DFT results

crystal, space group, theory, result, experiment
K2TaSbO6, Imma, r²SCAN, calculated smallest direct gap 4.05 eV, -
cubic Ac₄Bi₃Po, Pm-3m, linear response in PBEsol, electron-phonon coupling constant λ 0.21, -
LiLaMg2, Fm-3m, r²SCAN, magnetic moment per atom 0.00 Bohr magnetons per atom, -
antifluorite dipotassium selenide, -, r²SCAN, formation energy -1.30 eV atom⁻¹, "formation enthalpy = -372.6 kJ/mol, or -1.287 eV/atom"
hexagonal CsTaO₂F₂, P-62m, r²SCAN, magnetic moment per atom 0.00 Bohr magnetons per atom, -
trigonal AlAsO₄ (aluminum orthoarsenate), P3₁21, HSE, calculated smallest direct gap 6.40 eV, -
Li2HgAl, P4/mmm, GGA-PBEsol, magnetic moment per atom 0.00 Bohr magnetons per atom, -
orthorhombic LiSi₈, Amm2, r²SCAN, D_calc 2.32 g cm⁻³; cohesive energy 4.26 eV atom⁻¹; density of states at the Fermi energy 0.293 per eV per atom, -
tetragonal Ni₆SiTe₂, I4mm, r²SCAN, formation energy -0.25 eV atom⁻¹, -
orthorhombic Lu₂Ir₂Al, Immm, GGA-PBEsol, spin polarization P of the electric current (P < 0 for minority spin) 0.0 %; largest minus smallest principal plasma frequency 2.34 eV, -
monoclinic TeCl₂ (tellurium(II) chloride), C2, r2SCAN+rVV10, D_calc 3.82 g cm⁻³; cohesive energy 2.19 eV atom⁻¹, -
tetragonal Li₃CaC₂, P4/mmm, GGA-PBEsol, volume per atom 14.6 Å³/atom, -
orthorhombic GaSbO₄ (gallium antimonate), Pmn2₁, HSE, calculated smallest direct gap 2.32 eV; D_calc 5.77 g cm⁻³, "GaSbO4 (tetragonal, P42/mnm): density = 6.57 g/cm³ (powder, from lattice parameters, X-ray density)"
alpha-anhydrous cadmium sulfate, -, r²SCAN, D_calc 4.71 g cm⁻³; formation energy ΔE_cp relative to the most competing phases -92 meV per atom; cohesive energy 4.10 eV atom⁻¹, density = 4.691 g/cm³ (given as specific gravity)
tetragonal Ta₂Si (ditantalum silicide), I4/mcm, r2SCAN+rVV10, electric field gradient V_zz at the Ta site 10.69 10²¹ V/m²; Ta quadrupolar asymmetry parameter η_Q 0.07; max. ν_NQR(¹⁸¹Ta) 175.46 MHz; ¹⁸¹Ta quadrupole coupling constant 819.26 MHz, -
rhombohedral CaGeH, R-3m, r²SCAN, formation energy -0.58 eV atom⁻¹, -